Formula; Symmetry; System; Method; Remark; Result
Al adatom on freestanding pristine 1H-WSe2 monolayer, biaxially stretched by 6%; -; at the saddle point for penetration through the sheet; r2SCAN+rVV10; -; "perpendicular distance from the mid-plane of the sheet 2.58 Å; QB(Al) 1.45 e; Hirshfeld moment on Al 0.44 Bohr magnetons; net magnetic moment (spin) 1 Bohr magnetons; shortest Al–Se interatomic distance 2.41 Å; shortest Al–W interatomic distance 2.78 Å"
Hg4Pt; Im-3m; at the r2SCAN equilibrium geometry; LAK + Boltzmann transport with a constant relaxation time; the same calculation in r2SCAN missed its lab check on Hall coefficients for a constant mean free path; low-field Hall coefficient R0 at T = 295 K 22.3 ×10⁻¹⁰ m³/C
post-reaction complex of the silylation WBr5 + SiH4 → W(SiH3)Br4 + HBr in the gas phase; -; S = 1/2; r2SCAN-D4//ωB97X-D3(BJ); "not checked against measurements; strong spin-orbit coupling is left out"; enthalpy relative to the separated reactants at 298 K 61.7 kJ mol⁻¹
InMe3 adsorbed on bare cubic TaN(100), distorted; -; non-dissociative adsorption, θ = 0.65 nm⁻²; rev-vdW-DF2; "the thin slab distorts; the surface is metastable, as it has a lower form; at best metastable, as a reacted form is lower in r2SCAN+rVV10"; shortest In-N bond length between adsorbate and surface 2.30 Å
amorphous Ga-Zn mixed oxide with a molar Ga-to-Zn ratio of 1:1; -; "O atom (of a hydroxyl; neighbours Ga at 1.85 Å (which has 4 O), Ga at 1.88 Å (4 O); H at 1.028 Å; 1.03 Å from the defect) at interstitial H (charge +1; as a hydroxyl; nearest metals Ga at 2.4 Å, Ga at 2.5 Å, Ga at 2.5 Å, Zn at 2.6 Å and Zn at 2.7 Å)"; HSE06 on r2SCAN geometries; "such values missed their lab check; a learned potential made the glass"; "C_Q (e²qQ/h) of ¹⁷O 6.65 MHz; η (EFG) 0.23"
columbium (Nb); Im-3m; freestanding 0.23-nm-thick (110)-oriented thin film, 1 monolayer; PBEsol + non-self-consistent spin-orbit coupling on rescaled r2SCAN geometries; -; N(EF) 1.77 states/(eV atom)
H interstitial in 1:3:6 (In:Ga:Zn) amorphous In-Ga-Zn oxide; -; averaged over 13 sites, each with 2 Zn neighbours; DFT-HSE06; "a learned potential made the glass; not checked against measurements; in r2SCAN it would probably ionise first at some sites"; min. hopping barrier (single hop), H moving among metals, charge state -1 0.75 eV
unimolecular decomposition of SiFBr2I(g) to SiFBr2(g) and I(g); -; -; B2GP-PLYP-D3(BJ)//ωB97X-D3(BJ); not checked against measurements; dissociation energy at 0 K 3.08 eV
Mo; Im-3m; cleavage on the (110) plane, cut between atomic planes 2.23 Å apart; DFT-r2SCAN; -; "rigid decohesion energy at an opening of 0.15 Å 0.181 J m⁻²; rigid decohesion energy at an opening of 0.3 Å 0.572 J m⁻²; rigid decohesion energy at an opening of 0.45 Å 1.092 J m⁻²; rigid decohesion energy at an opening of 0.6 Å 1.669 J m⁻²; rigid decohesion energy at an opening of 0.8 Å 2.443 J m⁻²; rigid decohesion energy at an opening of 1.05 Å 3.326 J m⁻²"
otherwise H-passivated Si(001)-(2×1) surface; -; "band of the Ge-Si stretch of SiH3 bonded to Ge (mixed with the motion of the slab's own bonds; one mode per cell) at the reacting site after the step SiH4(g) → SiH3* + H* (at the two atoms of one dimer (bare Si and bare Ge)), cell area 2.4 nm²"; rev-vdW-DF2; the product may have lower forms; vibrational frequency in the harmonic approximation 341 1/cm
precursor complex in the gas-phase ligand metathesis of IrCl(CO)3 with Al(CH3)3 giving Ir(CH3)(CO)3 and Al(CH3)2Cl; -; multiplicity: singlet; ωB97X-D3(BJ); -; "Al–Cl separation for the bond created by the reaction 2.47 Å; aluminum-chlorine bond order from Mayer analysis for the bond that the reaction forms 0.41"
clean Cu(111); -; "reaction [C6H4N3]* + HfCp(NMe2)3 → NMe2* + [C6H4N3]Hf(C5H5)(NMe2)2* (HfCp(NMe2)3 = (cyclopentadienyl)tris(dimethylamido)hafnium) at a full inhibitor layer of benzotriazole (bound by benzotriazole → C6H4N3* + ½ H2; 4.7 per nm²), less one molecule per cell,, 1.48 nm² supercell, gas pressure 10 Pa"; transition-state theory on rev-vdW-DF2//r2SCAN+rVV10; "not checked against measurements; a higher saddle may lie on the way; a surface atom is drawn up, over an unknown barrier; from a constrained structure, not a true saddle; with estimated vibrations"; "log₁₀ of the net reaction rate per surface site (s⁻¹) at 150 °C, side reactions ignored -23.6; log₁₀ of the net reaction rate per surface site (s⁻¹) at 250 °C, side reactions ignored -19.6; log₁₀ of the net reaction rate per surface site (s⁻¹) at 350 °C, side reactions ignored -17.2"